Simulation summary

optB88-vdW//r2SCAN+rVV10 predicts that the reaction MoOF3* + H2 → MoHF3(OH)* on amorphous MoO3 with 4.1 OH·nm⁻² representing the native oxide on molybdenum, following the surface reaction O-H* + MoOF4 → O-MoOF3* + HF (1.46 nm² periodic slab model) (remark: not checked against measurements; from a constrained structure, not a true saddle; one patch of a glass that a learned potential made; the precursor's own reaction is doubtful) has a transition-state energy (relative to the separated reactants) of 2.10 eV.
transition-state theory on optB88-vdW//r2SCAN+rVV10 predicts that the reaction Ru(EtCp)(NC4H4) → C11H12NRu* + H* (by C-H scission; Ru(EtCp)(NC4H4) = (ethylcyclopentadienyl)(pyrrolyl)ruthenium) at a full inhibitor layer of butanethiol (bound by BuSH → C4H9S* + ½ H2; 6.1 per nm²), less one molecule per cell, on clean Cu(111) (surface cell area 1.48 nm², p = 10 Pa) (remark: not checked against measurements; with estimated vibrations) has a Arrhenius activation energy of the reaction from the adsorbed state (250 °C) of 3.01 eV, a log10 of the rate constant of the reaction from the adsorbed state in s⁻¹ (250 °C) of -15.4, a log10 of the reverse rate constant in s⁻¹ (250 °C) of 8.7 and a log10 of the reaction probability per collision (250 °C) of -26.2.
optB88-vdW//r2SCAN+rVV10 predicts that the reaction N-H* + MoOCl4 → N-MoCl4(OH)* on TiN(111) fully covered by NH groups sitting where the next N atoms would be (0.93 nm² periodic slab model) (remark: not checked against measurements) has a reaction energy (from the separated reactants to the adsorbed products) of -1.12 eV.
transition-state theory on optB88-vdW//r2SCAN+rVV10 predicts that the reaction MoF6 → MoF5* + F* at a full inhibitor layer of butylphosphonic acid (bound by BuPO3H2 + OH* → PC4H10O3* + H2O; 5.4 per nm²), less one molecule per cell, on non-crystalline Al2O3 with 7.2 surface OH groups per square nanometer (surface cell area 1.11 nm², p = 10 Pa) (remark: not checked against measurements; a higher saddle may lie on the way; an unconfirmed saddle; one patch of a glass that a learned potential made; the product can fall back, so it assumes a further step that takes 1 s; the reference layer relaxed to a lower form; the slab has a lower form; with estimated vibrations) has a log10 of the net rate per site in s⁻¹, ignoring competing reactions (250 °C) of -4.0.
ωB97M-V//r2SCAN+rVV10 gives the reaction Ru(C6H6)(chd·H)* + H2 → RuH(C6H6)(chd·H)* + H* (with that H on an atom that held the fragment) on amorphous HfO2 with 6.7 OH per nm² after the reaction O-H* + Ru(C6H6)(chd) → O-Ru(C6H6)(chd·H)* (1.19 nm² periodic slab model) (remark: not checked against measurements; one patch of a glass that a learned potential made) a reaction energy (from the separated reactants to the adsorbed products) of 0.52 eV.
transition-state theory on ωB97M-V//r2SCAN+rVV10 predicts that the reaction MoOCl4 → MoOCl4* (with its Mo=O added across a bond of the surface's Si, which opens) on (101) surface of α-cristobalite SiO2 at a coverage of 4.9 OCH3 nm⁻² (surface cell area 1.63 nm², p = 10 Pa) (remark: r2SCAN+rVV10 missed its lab check on sticking probabilities; the product can fall back, so it assumes a further step that takes 1 s; with estimated vibrations) has a log10 of the net rate per site in s⁻¹, ignoring competing reactions (150 °C) of -32.7, a log10 of the net rate per site in s⁻¹, ignoring competing reactions (250 °C) of -26.9, a log10 of the net rate per site in s⁻¹, ignoring competing reactions (350 °C) of -24.3 and a log10 of the net rate per site in s⁻¹, ignoring competing reactions (450 °C) of -22.9.
transition-state theory on optB88-vdW//r2SCAN+rVV10 predicts that HfCl4 adsorbed on a full inhibitor layer of aniline (bound by aniline → C6H6N* + H*; 1.7 per nm²) on bare RuO2(110) (1.18 nm² cell) (remark: not checked against measurements; its electronic state is in doubt; r2SCAN+rVV10's magnetism here may be an artefact; with estimated vibrations) has a Arrhenius activation energy of molecular desorption (250 °C) of 2.78 eV, a log10 of the rate constant of molecular desorption in s⁻¹ (150 °C) of -14.9, a log10 of the rate constant of molecular desorption in s⁻¹ (250 °C) of -8.5 and a log10 of the rate constant of molecular desorption in s⁻¹ (350 °C) of -4.2.
ωB97M-V//r2SCAN+rVV10 predicts that the reaction C4H10O3P* + H* → C4H10 + HO3P* at a full inhibitor layer of butylphosphonic acid (bound by BuPO3H2 + OH* → PC4H10O3* + H2O; 1.4 per nm²) on a-WO3 with 4.1 OH/nm² (W native oxide model) (1.46 nm² periodic slab model) (remark: r2SCAN+rVV10 missed its lab check on layers' densities and losses; a lower path may exist; one patch of a glass that a learned potential made) has an activation barrier of 2.77 eV.
rev-vdW-DF2//r2SCAN+rVV10 predicts that the reaction SiH3(NiPr2) → SiH3* + NiPr2* (SiH3(NiPr2) = (diisopropylamino)silane) at a full inhibitor layer of aniline (bound by aniline → C6H6N* + ½ H2; 2.7 per nm²) on clean W(110) (1.48 nm² periodic slab model) (remark: not checked against measurements; other bonds change too; the inhibitors move aside, over an unknown barrier) has a reaction energy (from the separated reactants to the adsorbed products) of 0.74 eV.
optB88-vdW//r2SCAN+rVV10 predicts that the reaction MoO2Cl2 → MoO2Cl* + Cl* at a full inhibitor layer of aniline (bound by aniline + OH* → C6H6N* + H2O; 4.9 per nm²) on hydroxyl-covered wurtzite ZnO(0001) (bridging OH coverage 5.6 nm⁻²) (1.44 nm² periodic slab model) (remark: not checked against measurements; a surface atom is drawn up, over an unknown barrier; the polar slab has an unscreened field) has a reaction energy (from the separated reactants to the adsorbed products) of 0.50 eV.
optB88-vdW//r2SCAN+rVV10 predicts that the reaction MoH(C5H5)2* + H2 → MoH2(C5H5)2* + H* (with that H on an atom that held the fragment, and then MoC10H12 leaves to the gas) on amorphous TiO2 carrying chemisorbed O-MoH(C5H5)2* (from MoCp2H2 + O-H*, H2 eliminated), 4.1 OH per nm² (1.46 nm² periodic slab model) (remark: not checked against measurements; one patch of a glass that a learned potential made) has a reaction energy (from the separated reactants to the adsorbed products) of -0.64 eV, a reaction energy (from the separated reactants to the separated products) of 0.76 eV and a desorption energy of the gaseous product of 1.40 eV.
ωB97M-V//r2SCAN+rVV10 predicts that the reaction Si-H* + HfCp(NMe2)3 → Si-NMe2* + HfH(C5H5)(NMe2)2 (HfCp(NMe2)3 = (cyclopentadienyl)tris(dimethylamido)hafnium) on H/4H-SiC(0001) (one H on every first-layer Si) (0.98 nm² periodic slab model) (remark: not checked against measurements; on the hexagonally stacked one of this polytype's two terraces) has a reaction energy (from the separated reactants to the adsorbed products) of -0.23 eV, a reaction energy (from the separated reactants to the separated products) of 0.57 eV and a desorption energy of the gaseous product of 0.80 eV.
transition-state theory on optB88-vdW//r2SCAN+rVV10 gives MoO2Cl2 adsorbed on a full inhibitor layer of butanethiol (bound by BuSH → C4H9S* + ½ H2; 6.5 per nm²), less one molecule per cell, on clean (110) surface of NiAl (surface cell area 0.92 nm², p = 10 Pa) (remark: not checked against measurements; it binds more strongly between the inhibitors; the adsorbed precursor is ionized, so this holds only at about one per cell; the reference layer relaxed to a lower form; with estimated vibrations) a log10 of the equilibrium fractional coverage by the intact molecule, ignoring reactions (400 °C) of -6.0.
transition-state theory on rev-vdW-DF2//r2SCAN+rVV10 predicts that the reaction Ge-H* + MoCl5 → Ge-Cl* + MoHCl4 on Ge(100) (2×1) reconstructed surface with every dimer atom capped by one H (surface cell area 1.28 nm², p = 10 Pa) (remark: this method missed its lab check on sticking probabilities; a lower path may exist; an electron probably moves on adsorption; with estimated vibrations) has a log10 of the net rate per site in s⁻¹, ignoring competing reactions (150 °C) of 1.3, a log10 of the net rate per site in s⁻¹, ignoring competing reactions (250 °C) of 0.8, a log10 of the net rate per site in s⁻¹, ignoring competing reactions (350 °C) of 0.6 and a log10 of the net rate per site in s⁻¹, ignoring competing reactions (450 °C) of 0.4.
r2SCAN+rVV10 gives tricarbonyl(trimethylenemethane)ruthenium adsorbed on a full inhibitor layer of (3-aminopropyl)triethoxysilane (bound by APTES → SiC9H22NO3* + ½ H2; 1.3 per nm²), less one molecule per cell, on clean Ru(0001) (1.57 nm² periodic slab model) (remark: not checked against measurements) a molecular adsorption energy (negative if bound) of -1.14 eV.
rev-vdW-DF2//r2SCAN+rVV10 gives the reaction N-H* + Ru(tmm)(CO)3 → N-Ru(CO)3(tmm·H)* (Ru(tmm)(CO)3 = tricarbonyl(trimethylenemethane)ruthenium) at a full inhibitor layer of 1,2-ethanedithiol (bound by ethanedithiol + NH2* → C2H5S2* + NH3; 3.4 per nm²), less one molecule per cell, on a-Si3N4 slab terminated by NH2 (4.3 nm⁻²) and NH (4.3 nm⁻²) (1.16 nm² periodic slab model) (remark: not checked against measurements; its edge-sharing tetrahedra may be unusually reactive; one patch of a glass that a learned potential made; the reference layer relaxed to a lower form; the slab has a lower form) a reaction energy (from the separated reactants to the adsorbed products) of 0.44 eV.